RPBE//rev-vdW-DF2 predicts that SiBr2(CH3)2 on W(110) (remark: the same calculation in rev-vdW-DF2 missed its lab check) has an adsorption energy ΔE_ads (exothermic negative) of 0.20 eV and an E_form using CH4, SiH4, HBr and H2 gases as references of -0.75 eV.
r2SCAN+rVV10 predicts that HfCl4(ads) on clean Cu(100) (adsorbed without dissociation, 0.99/nm²) (remark: this method missed its lab check) has an adsorbate binding energy Eb (more negative = stronger binding) of -1.71 eV.
ωB97M-V//r2SCAN+rVV10 predicts that H2O2 adsorbed on Si(111), with one H on each top Si atom (coverage 0.87 per nm², intact) (remark: not checked against measurements; at best metastable, as a reacted form is lower in r2SCAN+rVV10) has an adsorbate binding energy Eb (more negative = stronger binding) of -0.20 eV.
HSE06-D3//r2SCAN+rVV10 gives SiH2I2/Si0.5Ge0.5(100)-p(2×2), bare surface, buckled dimers (adsorbed without dissociation, 0.82/nm²) (remark: the same calculation in r2SCAN+rVV10 missed its lab check; one random arrangement of the alloy; at best metastable, as a reacted form is lower in r2SCAN+rVV10) an adsorbate binding energy Eb (more negative = stronger binding) of -1.08 eV.